[TASK] IrAsTe [Pca21, no. 29]: strong-absorption onset (α = 10 μm⁻¹) = 2.182 eV, power reflection coefficient at 589 nm = 44.20 %, refractive index n (λ = 589 nm) = 4.950, imaginary part of the refractive index at 589 nm = 0.276, refractive index n (λ = 193 nm) = 2.007, imaginary part of the refractive index at 193 nm = 2.621